crystal & symmetry & system & theory & result & measured \\
\hline
LuVO4 & C2/c & - & HSE06 & lattice constant a 4.970 Å; lattice constant c 11.05 Å & - \\
Mg3Cd2Zn3Se8 & Pm & Ga substituting for Zn (site 2 of 3), 1 in 6 & r²SCAN & lattice constant a 7.257 Å; lattice constant b 4.188 Å; lattice constant c 13.82 Å; mean distance from the doped site to its 4 nearest neighbours 2.599 Å; change in volume per atom 1.307 % & - \\
α-magnesium sesquicarbide & - & In at the Mg position, 1 in 16 & r²SCAN & lattice constant a 5.299 Å; lattice constant b 6.436 Å; lattice constant c 3.722 Å; mean distance from the doped site to its 5 nearest neighbours 2.365 Å; change in volume per atom 1.328 % & - \\
PdNiF6 & R-3 & Cu substituting for Ni, 1 in 4 & r²SCAN & lattice constant a 4.903 Å; lattice constant c 13.52 Å; mean distance from the doped site to its 6 nearest neighbours 1.945 Å; change in volume per atom 0.759 % & - \\
Ni4Pd3Al & Fmmm & - & r²SCAN & lattice constant a 5.252 Å; lattice constant b 5.245 Å; lattice constant c 14.59 Å; density 9.602 g/cm³; mean distance to the nearest neighbour 2.585 Å; mean distance from Ni to its 12 nearest neighbours 2.609 Å & - \\
YAu$_2$Ga$_2$ & I4/mmm & Li at the Ga position, 1 in 10 & r²SCAN & lattice constant a 3.991 Å; lattice constant c 12.33 Å; mean distance from the doped site to its 8 nearest neighbours 2.707 Å; change in volume per atom -0.400 % & - \\
WCo$_2$Ni & P4/mmm & Pd at the Ni position, 1 in 8 & r²SCAN & lattice constant a 3.643 Å; lattice constant c 3.472 Å; mean distance from the doped site to its 12 nearest neighbours 2.581 Å; change in volume per atom 1.279 % & - \\
cubic Laves phase NbCo$_2$ & - & - & GGA-PBEsol & lattice constant a 6.651 Å & a = 6.758 Å (C15 Cu2Mg type) \\
HfTa$_2$Nb$_2$ & R$\bar{3}$m & - & r²SCAN & lattice constant a 4.744 Å; lattice constant c 14.41 Å & - \\
MgMnHfSe$_4$ & Imma & - & r²SCAN & lattice constant a 7.789 Å; lattice constant b 7.834 Å; lattice constant c 11.28 Å & - \\
LiH$_2$AsOF$_6$ & Imma & - & HSE06 & lattice constant a 7.549 Å; lattice constant b 10.55 Å; lattice constant c 6.353 Å & - \\
TlHSnF6 & P1 & - & GGA-PBEsol & lattice constant a 4.848 Å; lattice constant b 5.474 Å; lattice constant c 5.900 Å & - \\